Crystal	Symmetry	System	Theory	Remark	Result
cubic CaSiO3 perovskite	Pm-3m	-2.25% biaxial strain in the (001) plane	GGA-PBEsol	doubtful	hole mass (harmonic mean over directions) 0.879 m_e
C5FeO5	C2/c	at 2 GPa	HSE06+D3	doubtful	hole mass (harmonic mean over directions) 5.294 m_e
Na2Sb2Th	P-3m1	-	GGA-PBEsol	doubtful	hole mass (harmonic mean over directions) 0.373 m_e
KLaO6SnZr	I-4	+2% equibiaxial strain in (110)	r²SCAN	-	hole mass (harmonic mean over directions) 1.709 m_e; mean in-plane stress, positive in tension 6.392 GPa
AlCu2InS2Se2	P1	-	PBEsol+D3(BJ)	-	hole mass (harmonic mean over directions) 0.378 m_e
Ga2Se2Te	I41md	+1.5% biaxial strain in the (001) plane, other dimensions held	r2SCAN+D3(BJ)	doubtful	hole mass (harmonic mean over directions) 0.555 m_e
boron triiodide (BI3)	P6_3/m	under an applied pressure of 2 GPa	rev-vdW-DF2	doubtful	hole mass (harmonic mean over directions) 1.093 m_e
cristobalite-type germanium dioxide	P4_12_12	+1.6% equibiaxial strain in (100)	GGA-PBEsol	-	hole mass (harmonic mean over directions) 2.858 m_e; energy relative to the unstrained cell 0.632 meV/atom; mean in-plane stress, positive in tension 0.735 GPa